{"compound": "Sr₂CN₂F₂", "space_group": "P3̄m1", "method": "DFT-r2SCAN", "highest polar longitudinal frequency [cm-1]": 2184}
{"compound": "Ge₄Se₉", "space_group": "Pca2₁", "method": "r2SCAN and r2SCAN+rVV10", "highest polar longitudinal frequency [cm-1]": 329}
{"compound": "LaZrF7", "space_group": "P21", "method": "DFT-r2SCAN", "highest polar longitudinal frequency [cm-1]": 621}
{"compound": "RbLi2Ga2(BO3)3", "space_group": "P2/c", "method": "DFT-r2SCAN", "highest polar longitudinal frequency [cm-1]": 1448}
{"compound": "RhNiF₆", "space_group": "R3̄", "method": "r2SCAN+U and HSE06", "highest polar longitudinal frequency [cm-1]": 667}
{"compound": "Cu2Sc2Ge4O13", "space_group": "P21/m", "method": "r2SCAN and HSE06", "highest polar longitudinal frequency [cm-1]": 1020}
{"compound": "NiPdB₂O₆", "space_group": "R3̄", "method": "r2SCAN+U and HSE06", "highest polar longitudinal frequency [cm-1]": 1356}
{"compound": "Nb2O5", "space_group": "P212121", "method": "DFT-r2SCAN", "highest polar longitudinal frequency [cm-1]": 968}
{"compound": "alpha-Sr₂P₂O₇", "method": "DFT-r2SCAN", "highest polar longitudinal frequency [cm-1]": 1207}
{"compound": "Sr5Se4S", "space_group": "I4/mmm", "method": "r2SCAN and r2SCAN+rVV10", "highest polar longitudinal frequency [cm-1]": 259}
{"compound": "Na₄P₂Se₆", "space_group": "Cmce", "method": "r2SCAN and r2SCAN+rVV10", "remark": "has imaginary modes", "highest polar longitudinal frequency [cm-1]": 475}
{"compound": "Mg3Al2N4", "space_group": "C2/c", "method": "DFT-r2SCAN", "highest polar longitudinal frequency [cm-1]": 869}
{"compound": "DyAsTe", "space_group": "Pnma", "method": "DFT-r2SCAN", "highest polar longitudinal frequency [cm-1]": 174}
{"compound": "K2BeF4", "space_group": "Pnma", "method": "DFT-r2SCAN", "highest polar longitudinal frequency [cm-1]": 907}
{"compound": "Ce(HCO₂)₃", "space_group": "R3m", "method": "r2SCAN+U and HSE06", "highest polar longitudinal frequency [cm-1]": 3028}
{"compound": "hexagonal In₂ZnS₄", "space_group": "P6₃mc", "method": "r2SCAN and r2SCAN+rVV10", "highest polar longitudinal frequency [cm-1]": 384}
{"compound": "2H-SiC", "method": "DFT-r2SCAN", "highest polar longitudinal frequency [cm-1]": 979, "expt.": "zone-centre LO phonon = 968 cm⁻¹ (2H, 298 K)"}
{"compound": "Ti₃ZnLa₂O₁₀", "space_group": "I4̄m2", "method": "DFT-r2SCAN", "highest polar longitudinal frequency [cm-1]": 842}
{"compound": "ScP₃O₉", "space_group": "Cc", "method": "DFT-r2SCAN", "highest polar longitudinal frequency [cm-1]": 1336}
{"compound": "Sm₃WO₉B", "space_group": "P6₃", "method": "DFT-r2SCAN", "highest polar longitudinal frequency [cm-1]": 1362}
{"compound": "Ga₅O₈H", "space_group": "P6₃mc", "method": "DFT-r2SCAN", "highest polar longitudinal frequency [cm-1]": 3562}
{"compound": "SnSr₆O₈", "space_group": "Fm3̄m", "method": "DFT-r2SCAN", "highest polar longitudinal frequency [cm-1]": 509}
{"compound": "MoIn₂Ba₃O₉", "space_group": "P3̄m1", "method": "DFT-r2SCAN", "highest polar longitudinal frequency [cm-1]": 754}
{"compound": "C₆H₁₅BrN₃NaO₃", "space_group": "P31c", "method": "r2SCAN and r2SCAN+rVV10", "highest polar longitudinal frequency [cm-1]": 3524}